First-principles data

r²SCAN gives AlFeCaSrO5 [P212121] a bulk modulus K of 126 GPa.
r²SCAN predicts that ZnPt2Fe [P4/mmm] has a bulk modulus K of 207 GPa.
PBEsol predicts that Sn7Al5Ti18N9 [Cm] has a bulk modulus K of 144 GPa.
r²SCAN gives Ti2Ge3Si [C2221] a bulk modulus K of 128 GPa.
PBEsol gives Ac3Ni4Rh2B6C3 [I4/mmm] a bulk modulus K of 177 GPa.
r2SCAN+U+rVV10 predicts that CuTcO4 [Cmcm] has a bulk modulus K of 47 GPa.
r²SCAN predicts that monoclinic TaInO4 has a bulk modulus K of 190 GPa. Measurements on TaInO4 (P2/c) find a bulk modulus of 179 GPa (wolframite).
r²SCAN predicts that V2Al6ScBe2CsO18 [R-3m] has a bulk modulus K of 62 GPa.
r2SCAN+rVV10 predicts that Mg6GeSe8 [Fm-3m] has a bulk modulus K of 59 GPa.
r²SCAN predicts that CoMoSi [P-62m] has a bulk modulus K of 245 GPa.
r2SCAN+rVV10 predicts that SnNbS3 [P-1] has a bulk modulus K of 36 GPa.
r²SCAN predicts that In2Ni3Ge [P6/mmm] has a bulk modulus K of 126 GPa.